We ran PBEsol on AgCuHgGeSe4 in I-4 (biaxial ε_∥ = -1%, (100) plane) and found that its strain energy per atom is 0.793 meV per atom and its half-trace of the in-plane stress tensor (compression negative) is -0.531 GPa.
We ran r2SCAN on open-framework Si (Si24) ((010)-plane biaxial strain: +1%, cell clamped out of plane) and found that its strain energy per atom is 2.650 meV per atom and its half-trace of the in-plane stress tensor (compression negative) is 1.912 GPa.
When Al5P3BiSb in R3m (+5.4% shear, axes [1-100] and [0001]) is calculated with HSE06, the strain energy per atom is 7.051 meV per atom and the shear stress is 1.694 GPa.
When CrSi2 in Fddd (+3% biaxial strain in the (001) plane) is calculated with PET-OMat-S (machine-learned potential), the strain energy per atom is 17.92 meV per atom and the half-trace of the in-plane stress tensor (compression negative) is 7.703 GPa.
We ran GFN1-xTB (tight binding) on zinc-blende GaN in F-43m (+4.5% shear, axes [110] and [001]) and found that its strain energy per atom is 5.691 meV per atom and its shear stress is 3.131 GPa.
We ran PBEsol+D3(BJ) on Lu2Si2O7 in C2/m (+3% biaxial strain in the (100) plane) and found that its strain energy per atom is 13.08 meV per atom and its half-trace of the in-plane stress tensor (compression negative) is 5.662 GPa.
We ran GFN1-xTB (tight binding) on AlB3P2As2 in P3m1 (biaxial ε_∥ = +2%, (0001) plane) and found that its strain energy per atom is 9.535 meV per atom and its half-trace of the in-plane stress tensor (compression negative) is 5.061 GPa.
We ran MACE-MPA-0+D3(BJ) (machine-learned potential) on Hf2ZrSSe5 in Cm ((001)-plane biaxial strain: +2%, cell clamped out of plane) and found that its strain energy per atom is 7.575 meV per atom and its half-trace of the in-plane stress tensor (compression negative) is 2.436 GPa.
We ran r2SCAN on ordered Mg0.2Cd0.8S0.4Se0.6 in Imm2 (biaxial ε_∥ = -1.5%, (001) plane) and found that its strain energy per atom is 1.721 meV per atom and its half-trace of the in-plane stress tensor (compression negative) is -0.697 GPa.
We ran r2SCAN on ZrGeO4 in Cmmm (under uniaxial strain of -1.5% in the [100] direction) and found that its strain energy per atom is 3.022 meV per atom and its uniaxial stress (+ tensile, − compressive) is -5.462 GPa.
When LaBi2O4Br in P4/mmm (+1.6% uniaxial strain along [100]) is calculated with r2SCAN+D3(BJ)-ATM, the strain energy per atom is 1.739 meV per atom and the uniaxial stress (+ tensile, − compressive) is 1.914 GPa.
When Cs2YbCl4 in I4/mmm (+1.5% biaxial strain in the (001) plane) is calculated with LDA, the strain energy per atom is 2.614 meV per atom and the half-trace of the in-plane stress tensor (compression negative) is 0.843 GPa.
We ran LDA on ScI3 in R-3 ((0001)-plane biaxial strain: +3%, cell clamped out of plane) and found that its strain energy per atom is 7.847 meV per atom and its half-trace of the in-plane stress tensor (compression negative) is 1.133 GPa.
When Al5AsSb4 in R3m (+3% uniaxial strain along [1-100], other dimensions held) is calculated with r2SCAN, the strain energy per atom is 8.265 meV per atom and the uniaxial stress (+ tensile, − compressive) is 3.072 GPa.
When CdGeAsSb in Cc (biaxial ε_∥ = +2%, (100) plane) is calculated with PET-OMat-S (machine-learned potential), the strain energy per atom is 6.749 meV per atom and the half-trace of the in-plane stress tensor (compression negative) is 1.758 GPa.
When Ag2HgGeSe2Te2 in Fmm2 (uniaxial strain ∥ [100]: +3%, transverse dimensions constant) is calculated with r2SCAN+D3(BJ)-ATM, the strain energy per atom is 4.743 meV per atom and the uniaxial stress (+ tensile, − compressive) is 1.677 GPa.
When θ-Al2O3 in C2/m (-0.5% uniaxial strain along [010]) is calculated with PBEsol, the strain energy per atom is 0.254 meV per atom and the uniaxial stress (+ tensile, − compressive) is -1.736 GPa.
We ran PET-OMat-S (machine-learned potential) on rock-salt BaTe (biaxial ε_∥ = -1.5%, (110) plane) and found that its strain energy per atom is 3.494 meV per atom and its half-trace of the in-plane stress tensor (compression negative) is -0.850 GPa.
We ran PET-OMat-S (machine-learned potential) on Mg3BN3 in P63/mmc (+1.6% biaxial strain in the (10-10) plane) and found that its strain energy per atom is 3.535 meV per atom and its half-trace of the in-plane stress tensor (compression negative) is 2.730 GPa.
When Sc2AlN3 in I4/mmm (under uniaxial strain of +2.25% in the [001] direction) is calculated with vdW-DF-C09, the strain energy per atom is 5.381 meV per atom and the uniaxial stress (+ tensile, − compressive) is 7.039 GPa.
We ran r2SCAN+D3(BJ)-ATM+SOC on Ti3InN in Pm-3m (+1% biaxial strain in the (001) plane) and found that its strain energy per atom is -1.104 meV per atom and its half-trace of the in-plane stress tensor (compression negative) is 0.001 GPa.
When AgBiOSe in P4/nmm ((110)-plane biaxial strain: +3%, cell clamped out of plane) is calculated with LDA, the strain energy per atom is 18.69 meV per atom and the half-trace of the in-plane stress tensor (compression negative) is 5.030 GPa.
When hexagonal CdTe (under uniaxial strain of +1% in the [0001] direction) is calculated with bond-order (force field), the strain energy per atom is 0.533 meV per atom and the uniaxial stress (+ tensile, − compressive) is 0.504 GPa.
We ran PET-OMAD-S (machine-learned potential) on antifluorite Li2O (uniaxial strain ∥ [001]: +4.5%, transverse dimensions constant) and found that its strain energy per atom is 9.978 meV per atom and its uniaxial stress (+ tensile, − compressive) is 8.760 GPa.
When KMg4SbBi2 in P4/mmm (+2.4% uniaxial strain along [001], other dimensions held) is calculated with PBEsol+D3(BJ), the strain energy per atom is 2.500 meV per atom and the uniaxial stress (+ tensile, − compressive) is 1.117 GPa.
We ran SCAN+rVV10 on Sc2InGaN4 in R3m (+2.4% uniaxial strain along [0001]) and found that its strain energy per atom is 7.464 meV per atom and its uniaxial stress (+ tensile, − compressive) is 9.502 GPa.
We ran MACE-MPA-0 (machine-learned potential) on KAg2SbSe4 in I-42m (biaxial ε_∥ = -1%, (100) plane) and found that its strain energy per atom is -2.904 meV per atom and its half-trace of the in-plane stress tensor (compression negative) is 0.363 GPa.
When alpha-As2Te3 in C2/m (biaxial ε_∥ = +2%, (001) plane) is calculated with SCAN+rVV10, the strain energy per atom is 3.849 meV per atom and the half-trace of the in-plane stress tensor (compression negative) is 1.071 GPa.
We ran HSE06 on Si2CSn in Fmm2 (biaxial ε_∥ = -1.5%, (010) plane) and found that its strain energy per atom is 6.831 meV per atom and its half-trace of the in-plane stress tensor (compression negative) is -3.939 GPa.
When trigonal Se in P3121 (-0.75% uniaxial strain along [1-100]) is calculated with MACE-MPA-0+D3(BJ) (machine-learned potential), the strain energy per atom is 0.063 meV per atom and the uniaxial stress (+ tensile, − compressive) is -0.093 GPa.
We ran MACE-MPA-0 (machine-learned potential) on rhombohedral beta-CuCNS (under uniaxial strain of -1% in the [11-20] direction) and found that its strain energy per atom is 0.151 meV per atom and its uniaxial stress (+ tensile, − compressive) is -0.275 GPa.
We ran r2SCAN+rVV10 on Si2CN4 in Aea2 (+2.4% uniaxial strain along [100]) and found that its strain energy per atom is 3.219 meV per atom and its uniaxial stress (+ tensile, − compressive) is 3.302 GPa.